First-principles data

We ran r²SCAN on the (100) surface of Nb2AsP [Imm2] (10.2 Å film) and found that its work function is 4.67 eV.